With r²SCAN + Boltzmann transport with a constant mean free path, we obtain for hexagonal Hf6NiSb2 in #189 (r2SCAN structure) (remark: not checked against measurements) a transverse orbital magnetoresistance Δρ/ρ (averaged over three axes, with field times mean free path at 100 T nm) of 1.0 %, a transverse orbital magnetoresistance Δρ/ρ (averaged over three axes, with field times mean free path at 1000 T nm) of 36 %, a longitudinal orbital magnetoresistance Δρ/ρ (averaged over three axes, with field times mean free path at 100 T nm) of 0.48 % and a longitudinal orbital magnetoresistance Δρ/ρ (averaged over three axes, with field times mean free path at 1000 T nm) of 20 %.
With rev-vdW-DF2, we obtain for one silver atom substituting for silicon in the uppermost plane of the silicon-terminated (112) face of tetragonal WSi2 a height of Ag above the clean surface's top atoms of 0.42 Å, a displacement of Ag from the lattice site of 0.42 Å, a distance from Ag to the nearest Si of 2.69 Å, a distance from Ag to the nearest W of 2.86 Å, a Bader charge of Ag of -0.08 e and a largest displacement of a host atom of 0.09 Å.
Calculations on one He atom on free-standing graphene with a six-atom hole (one ring) with r²SCAN+rVV10 yield a zero-point correction to the energy relative to the free gas (at the transition state for passing through) of 0.021 eV.
Calculations on a vacuum-separated HfO2 (100) slab containing 6 cation planes and constructed from the antipolar orthorhombic structure (space group Pbca) (indexed on a 10.0 × 5.2 × 5.0 Å cell, at +3% biaxial strain, bare) with r²SCAN+rVV10 (remark: not checked against measurements; it may have no barrier to the lower form; only metastable) yield a mean bond length of O bound to 2 cations (at the surface) of 1.97 Å, a mean Bader charge of O bound to 2 cations (at the surface) of -1.21 e, a mean bond length of O bound to 4 cations (at the surface) of 2.25 Å and a mean Bader charge of O bound to 4 cations (at the surface) of -1.37 e.